Within r2SCAN, Hf$_{3}$Fe$_{8}$Ga in R3m is found to have a ΔE$_{f}$ of -0.20 eV per atom.

ThCr2Si2-type SrCo$_{2}$P$_{2}$ in I4/mmm was studied in r²SCAN+rVV10, where its ΔE$_{f}$ equals -0.85 eV per atom.